{"compound": "orthorhombic B₂NdNi", "space_group": "Pnma, #62", "method": "PBE", "lattice constant a [Å]": 6.097, "lattice constant b [Å]": 5.340, "lattice constant c [Å]": 6.237}